Computed values

α-cristobalite SiO₂(101) terminated by 4.9 non-geminal single silanol groups per nm², reaction O-AlMe2* + O3 → O-AlMe(OOOMe)* (oxidant's insertion; following O-H* + AlMe3 → O-AlMe2* + CH4; the grafted Al is bonded to one O and one OH of the surface), 1.63 nm² supercell by ωB97M-V//r²SCAN+rVV10 (remark: not checked against measurements; a barrierless path may exist; a lower path may exist; one determinant describes ozone poorly) -> transition-state energy relative to the separated reactants -0.60 eV, reverse activation energy 2.86 eV